Q: What does CCSD(T)//ωB97X-D3(BJ) give for the gas-phase dissociation ZrCl(NMe2) → ZrCl + NMe2 (remark: not checked against measurements; a ground state's spin is unsure)?
A: The bond dissociation energy D_0 is 4.22 eV.

Q: What does PBE0-D3(BJ)//ωB97X-D3(BJ) give for the gas-phase dissociation InH(NEt2) → InH + NEt2 (remark: not checked against measurements)?
A: The bond dissociation energy D_0 is 1.03 eV.

Task: estimate the r²SCAN-D4//ωB97X-D3(BJ) result for the gas-phase dissociation CuCl(OH2) → Cu(OH2) + Cl (remark: not checked against measurements).
Answer: bond dissociation energy D_0 4.78 eV

Task: estimate the CCSD(T)//ωB97X-D3(BJ) result for the gas-phase dissociation SF3Cl → SF2Cl + F (remark: not checked against measurements).
Answer: bond dissociation energy D_0 3.76 eV

Task: estimate the PBE0-D3(BJ)//ωB97X-D3(BJ) result for the gas-phase dissociation SnMeBr3 → SnMeBr2 + Br (remark: not checked against measurements).
Answer: bond dissociation energy D_0 3.17 eV

Task: estimate the ωB97M-V//ωB97X-D3(BJ) result for the gas-phase dissociation GaHI2 → GaI2 + H (remark: not checked against measurements).
Answer: bond dissociation energy D_0 3.03 eV

Q: What does ωB97M-V//ωB97X-D3(BJ) give for the gas-phase dissociation GaMe(OSiH3) → GaMe + SiH3O (remark: not checked against measurements)?
A: The bond dissociation energy D_0 is 3.05 eV.

Q: What does CCSD(T)//ωB97X-D3(BJ) give for the gas-phase dissociation BCl2(NHMe) → BCl2 + NHMe (remark: not checked against measurements)?
A: The bond dissociation energy D_0 is 5.61 eV.

Q: What does PBE0-D3(BJ)//ωB97X-D3(BJ) give for IrClBr2 → IrClBr + Br (gas phase) (remark: not checked against measurements)?
A: The bond dissociation energy D_0 is 2.15 eV.

Q: What does r²SCAN-D4//ωB97X-D3(BJ) give for AlOF2 → AlF2 + O (gas phase) (remark: not checked against measurements)?
A: The bond dissociation energy D_0 is 4.56 eV.

Q: What does CCSD(T)//ωB97X-D3(BJ) give for the gas-phase dissociation SnH3(NMe2) → SnH2(NMe2) + H (remark: not checked against measurements)?
A: The bond dissociation energy D_0 is 3.02 eV.

Q: What does CCSD(T)//ωB97X-D3(BJ) give for the gas-phase dissociation EtPO3H2 → CH3CH2PO2OH + H (parent molecule: ethylphosphonic acid) (remark: not checked against measurements)?
A: The bond dissociation energy D_0 is 4.91 eV.

Q: What does PBE0-D3(BJ)//ωB97X-D3(BJ) give for the gas-phase dissociation MoO2Cl2(NHMe2) → MoOCl2(NHMe2) + O (remark: not checked against measurements; a ground state's spin is unsure)?
A: The bond dissociation energy D_0 is 5.40 eV.

Q: What does CCSD(T)//ωB97X-D3(BJ) give for the gas-phase dissociation TeF → Te + F (remark: not checked against measurements)?
A: The bond dissociation energy D_0 is 3.48 eV.

Q: What does PBE0-D3(BJ)//ωB97X-D3(BJ) give for the gas-phase dissociation CoCl2(tmeda) → CoCl2 + tmeda (tmeda: tetramethylethylenediamine) (remark: not checked against measurements)?
A: The bond dissociation energy D_0 is 2.25 eV.

Task: estimate the CCSD(T)//ωB97X-D3(BJ) result for FeBr2 → FeBr + Br (gas phase) (remark: not checked against measurements; a ground state's spin is unsure).
Answer: bond dissociation energy D_0 4.07 eV

Task: estimate the B2GP-PLYP-D3(BJ)//ωB97X-D3(BJ) result for the gas-phase dissociation SiMe3(acac) → SiMe2(acac) + CH3 (acac: acetylacetonato) (remark: not checked against measurements).
Answer: bond dissociation energy D_0 1.83 eV

Task: estimate the CCSD(T)//ωB97X-D3(BJ) result for InH3(AsH3) → InH2(AsH3) + H (gas phase) (remark: not checked against measurements).
Answer: bond dissociation energy D_0 3.10 eV

Task: estimate the B2GP-PLYP-D3(BJ)//ωB97X-D3(BJ) result for the gas-phase dissociation Ni(CO)(CNMe) → Ni(CO) + CNMe (CNMe: methyl isocyanide) (remark: not checked against measurements).
Answer: bond dissociation energy D_0 2.27 eV

Task: estimate the PBE0-D3(BJ)//ωB97X-D3(BJ) result for MoO2Cl2 → MoO2Cl + Cl (gas phase) (remark: not checked against measurements).
Answer: bond dissociation energy D_0 4.21 eV

Task: estimate the PBE0-D3(BJ)//ωB97X-D3(BJ) result for the gas-phase dissociation SnMe(OH)2 → Sn(OH)2 + CH3 (remark: not checked against measurements).
Answer: bond dissociation energy D_0 0.83 eV

Q: What does CCSD(T)//ωB97X-D3(BJ) give for AsF2Cl → AsF2 + Cl (gas phase) (remark: not checked against measurements)?
A: The bond dissociation energy D_0 is 3.46 eV.

Task: estimate the B2GP-PLYP-D3(BJ)//ωB97X-D3(BJ) result for the gas-phase dissociation HfCl4(py) → HfCl4 + pyridine (py: pyridine) (remark: not checked against measurements).
Answer: bond dissociation energy D_0 1.12 eV

Task: estimate the CCSD(T)//ωB97X-D3(BJ) result for the gas-phase dissociation CH2C≡CH → CHCCH + H (parent molecule: propargyl radical) (remark: not checked against measurements).
Answer: bond dissociation energy D_0 4.15 eV